Br₃INa₄O₁₂ (space group R3) / r2SCAN (remark: doubtful: it includes the strain energy of another functional's geometry) / energy of mixing ΔE_mix (reference states: NaO₃Br and NaO₃I, both in space group P213): 3.297 meV atom⁻¹
BrI₃Na₄O₁₂ (space group R3) / PBE (remark: doubtful: it includes the strain energy of another functional's geometry) / energy of mixing ΔE_mix (reference states: NaO₃Br and NaO₃I, both in space group P213): 3.196 meV atom⁻¹